Fe4SiTa (Cmc21), double counting: fixed, kelvin: 600 by r2SCAN+DMFT at 600 K with a fixed double counting, paramagnetic → DMFT spectral gap in the paramagnetic state 0.0 eV, largest DMFT instantaneous on-site magnetic moment (z component) 2.24 μ_B
Bi2MgO6 (P42/mnm) by DFT (r2SCAN) → bulk modulus B 142 GPa
Gd2Ge2Sc (P4/mbm) by DFT (r2SCAN) → formation energy from the elements -0.89 eV per atom
CO2 (carbon dioxide) (P42/mnm) by hybrid DFT (HSE06) → calculated electronic band gap 8.43 eV
Hf2O5Zn (Pca21) by DFT (r2SCAN) → ρ_calc 9.25 g/cm3, decomposition energy ΔEd (compound minus competing phases) 32 meV per atom, cohesive energy per atom 6.78 eV per atom
BeF4Yb (Pnna) by hybrid DFT (HSE06) → calculated lowest direct bandgap 3.11 eV, ρ_calc 5.79 g/cm3, decomposition energy ΔEd (compound minus competing phases) 13 meV per atom
SrW2O7 (P4/mmm) by DFT (r2SCAN) → atomic volume 14.4 Å³/atom
Fe22Ni7O40 (P-1) by r2SCAN+U → atomic volume 10.6 Å³/atom